First-principles data

With HSE06-D3//r²SCAN+rVV10, we obtain for AlCl₃ adsorbed on α-cristobalite SiO₂(101) with 4.9 Si-H per nm² (adsorbed without dissociation, 0.61/nm²) (remark: not checked against measurements; counts from the monomer, though the vapour can be largely dimers) an E_ads (negative for stable adsorption) of -1.07 eV.